Within B3LYP-D4/C-PCM, the hydrolytic transition state of the Nb-O bond of cluster NbO(OH)₂-ONbO(OH)₂ (Nb₂O₅ model) in water (3 further explicit waters, in pure water, hydrolysis; at this point: Nb-O breaks) is found to have an imaginary frequency magnitude of 80 cm⁻¹.